## Sc3CrC2N2 [P63/mmc]
r2SCAN results
net magnetic moment: 0.00 μB per atom

## HfInGa2 [P4/mmm]
r2SCAN results
net magnetic moment: 0.00 μB per atom

## pyrite ReN2
r2SCAN results
net magnetic moment: 0.00 μB per atom

## LiVN [F-43m]
r2SCAN results
remark: the magnetic order is undecided
net magnetic moment: 0.64 μB per atom

## BaIn2ZrSe6 [P-1]
r2SCAN results
net magnetic moment: 0.00 μB per atom

## Ti3Ni8Zn5 [Pm-3m]
PBEsol results
net magnetic moment: 0.00 μB per atom

## SrAuSnF7 [Ima2]
r2SCAN results
net magnetic moment: 0.00 μB per atom

## WSe3 [P1]
r²SCAN+rVV10 results
net magnetic moment: 0.00 μB per atom